Computed values

Compound & Space group & System & Theory & Remark & Density of states N(E) averaged over approximately E_F ± 0.2 eV [states/eV per atom] \\
\hline
Ni3Si & Pm-3m & +0.8% uniaxial strain along [111] & PBEsol & doubtful & 0.459 \\
BeSiTa & P63/mmc & - & TPSS & - & 0.318 \\